DFT results

Zr5In3 (space group P63/mcm); r2SCAN; a 8.535 Å; cell parameter along the c axis 5.838 Å
tetragonal In3AsSb2 (space group P-4m2); r2SCAN; a 4.542 Å; cell parameter along the c axis 19.16 Å
tetragonal Cu8Se(100) slab (space group I4/mmm), 11.7 Å slab; LDA (remark: doubtful); density of electronic states g(E) within roughly 0.2 eV on either side of the Fermi level 0.270 states/eV per atom
cubic Zr2C(001) slab, 4.7 Å slab; PET-OMat-S (machine-learned potential); surface energy σ 1.48 J m-2
monoclinic V4Rh(010) slab (space group C2/m), 8.3 Å slab; r2SCAN; ⟨d_NN⟩ 2.458 Å; extent of the slab's atomic coordinates along the surface normal 6.156 Å; shortest interatomic distance 2.444 Å
davemaoite (CaSiO3) (space group Pm-3m), Ta_Ca, 1 in every 8 substituted; r2SCAN; a 3.576 Å; volumetric strain based on volume per atom 0.469 %
trigonal Zr6PdTe2 (space group P31m); PBEsol; density of electronic states g(E) within roughly 0.4 eV on either side of the Fermi level 0.727 states/eV per atom
CuAlSe2 (space group R3m), (11-20) surface, 11.9 Å film; HSE06 (remark: doubtful: it includes the strain energy of another functional's geometry); surface energy σ 0.21 J m-2